{"formula": "Sc3CuO6", "sg": "P-1", "case": "-1.5% biaxial strain in the (010) plane", "xc": "DFT (PBEsol)", "remark": "without LO-TO splitting", "maximum zone-center phonon frequency (no LO-TO splitting) [cm⁻¹]": 676}
{"formula": "Ni2P (dinickel phosphide)", "sg": "I4/mcm, No. 140", "case": "at 8 GPa", "xc": "CHGNet 0.3.0 (machine-learned potential)", "remark": "doubtful: it relaxed to a cell whose proportions differ from the given one's by over 8%; without LO-TO splitting", "maximum zone-center phonon frequency (no LO-TO splitting) [cm⁻¹]": 359}
{"formula": "half-Heusler ZrIrSb", "xc": "r2SCAN meta-GGA", "remark": "without LO-TO splitting", "maximum zone-center phonon frequency (no LO-TO splitting) [cm⁻¹]": 203}
{"formula": "MnRuAl", "sg": "P4/nmm, No. 129", "xc": "r2SCAN meta-GGA", "remark": "without LO-TO splitting", "maximum zone-center phonon frequency (no LO-TO splitting) [cm⁻¹]": 383}
{"formula": "In2GaN2As", "sg": "P3m1, No. 156", "case": "applied [1-100]–[11-20] shear of +4.5%", "xc": "r2SCAN meta-GGA", "remark": "without LO-TO splitting", "maximum zone-center phonon frequency (no LO-TO splitting) [cm⁻¹]": 597}
{"formula": "MgZn2Te3", "sg": "P31m, No. 157", "xc": "r2SCAN meta-GGA", "remark": "without LO-TO splitting", "maximum zone-center phonon frequency (no LO-TO splitting) [cm⁻¹]": 259}
{"formula": "TiMoS4", "sg": "R3m", "case": "-2.4% uniaxial strain along [1-100], other dimensions held", "xc": "r²SCAN+D3(BJ)", "remark": "without LO-TO splitting", "maximum zone-center phonon frequency (no LO-TO splitting) [cm⁻¹]": 463}
{"formula": "Rb2CuAuC4", "sg": "Pmmm", "case": "at 0.5 GPa", "xc": "HSE06 hybrid DFT", "remark": "without LO-TO splitting", "maximum zone-center phonon frequency (no LO-TO splitting) [cm⁻¹]": 2088}
{"formula": "β-zirconium molybdate", "case": "uniaxial strain ∥ [100]: -1%", "xc": "DFT (PBEsol)", "remark": "without LO-TO splitting", "maximum zone-center phonon frequency (no LO-TO splitting) [cm⁻¹]": 1006}
{"formula": "SrYAl4", "sg": "F-43m, No. 216", "xc": "HSE12s+SOC", "remark": "without LO-TO splitting", "maximum zone-center phonon frequency (no LO-TO splitting) [cm⁻¹]": 344}
{"formula": "Mg4HfSiO8", "sg": "F-43m, No. 216", "xc": "PET-OMat-S (machine-learned potential)", "remark": "without LO-TO splitting", "maximum zone-center phonon frequency (no LO-TO splitting) [cm⁻¹]": 818}
{"formula": "GaAl3P2As2", "sg": "Pmm2, No. 25", "case": "at 1.5 GPa", "xc": "DFT (PBEsol)", "remark": "without LO-TO splitting", "maximum zone-center phonon frequency (no LO-TO splitting) [cm⁻¹]": 445}
{"formula": "Nb3Co", "sg": "Fm-3m", "xc": "optB88-vdW", "remark": "without LO-TO splitting", "maximum zone-center phonon frequency (no LO-TO splitting) [cm⁻¹]": 232}
{"formula": "AuSn", "sg": "P6/mmm, No. 191", "case": "same cell size and shape as CuSn", "xc": "HSE03", "remark": "without LO-TO splitting", "maximum zone-center phonon frequency (no LO-TO splitting) [cm⁻¹]": 231}
{"formula": "Mo4WRu3", "sg": "P4/mmm", "xc": "DFT (PBEsol)", "remark": "without LO-TO splitting", "maximum zone-center phonon frequency (no LO-TO splitting) [cm⁻¹]": 209}
{"formula": "NbHf5C6", "sg": "P-3m1, No. 164", "xc": "PET-OMAD-S (machine-learned potential)", "remark": "without LO-TO splitting", "maximum zone-center phonon frequency (no LO-TO splitting) [cm⁻¹]": 685}
{"formula": "ZrGa2", "sg": "P6/mmm, No. 191", "case": "applied [0001]–[11-20] shear of +4.5%", "xc": "MACE-MPA-0 (machine-learned potential)", "remark": "without LO-TO splitting", "maximum zone-center phonon frequency (no LO-TO splitting) [cm⁻¹]": 294}
{"formula": "AlSeH", "sg": "P1, No. 1", "case": "same cell size and shape as GaSeH", "xc": "rVV10", "remark": "doubtful: the differences between the cells may be largely numerical noise or rounding; without LO-TO splitting", "maximum zone-center phonon frequency (no LO-TO splitting) [cm⁻¹]": 4281}
{"formula": "Ti2WMoS2Se6", "sg": "Pmm2, No. 25", "case": "(010) plane strained biaxially by -1%", "xc": "r²SCAN+D3(BJ)", "remark": "without LO-TO splitting", "maximum zone-center phonon frequency (no LO-TO splitting) [cm⁻¹]": 392}
{"formula": "Ca2Sb2O7 (calcium pyroantimonate)", "sg": "C2/m, No. 12", "xc": "DFT (PBEsol)", "remark": "without LO-TO splitting", "maximum zone-center phonon frequency (no LO-TO splitting) [cm⁻¹]": 818}
{"formula": "Na2CsNbO4", "sg": "I-42m, No. 121", "case": "same cell size and shape as Na2TlNbO4", "xc": "GAM", "remark": "without LO-TO splitting", "maximum zone-center phonon frequency (no LO-TO splitting) [cm⁻¹]": 784}
{"formula": "Pt3SSe2Te3", "sg": "P3m1, No. 156", "case": "uniaxial strain ∥ [1-100]: +1%", "xc": "rVV10", "remark": "without LO-TO splitting", "maximum zone-center phonon frequency (no LO-TO splitting) [cm⁻¹]": 254}
{"formula": "LaNi2Mg", "sg": "R-3m", "xc": "HSE06 hybrid DFT", "remark": "without LO-TO splitting", "maximum zone-center phonon frequency (no LO-TO splitting) [cm⁻¹]": 308}
{"formula": "Au2ZnAsS4", "sg": "I-42m, No. 121", "xc": "DFT (PBEsol)", "remark": "without LO-TO splitting", "maximum zone-center phonon frequency (no LO-TO splitting) [cm⁻¹]": 287}